Calculated properties

hcp dysprosium
functional: rVV10
remark: 4f moments left out
spin moment of dysprosium: 0.00 μB
experiment: ordered moment = 9.5 μB (hexagonal, for Dy, neutron diffraction)